Calculated properties

Task: estimate the HSE06 on r2SCAN geometries result for a Ga atom (bonded to 4 O at 1.82 to 1.86 Å) in low-density a-InGaZnO₄ (ρ = 5.24 g/cm³) (pristine structure from quench run 6) (remark: such values missed their lab check; a learned potential made the glass).
Answer: ⁷¹Ga quadrupolar coupling constant C_Q 12.4 MHz